| compound | theory | shortest bond from adsorbate Pt to surface Pt [Å] | shortest bond from adsorbate C to surface Pt [Å] | longest Pt-C bond length within the adsorbate [Å] | longest C-O bond length within the adsorbate [Å] |
|---|---|---|---|---|---|
| Pt(CO)<sub>2</sub> adsorbed on the Pt(111) surface | rev-vdW-DF2 | 2.66 | 1.99 | 2.01 | 1.17 |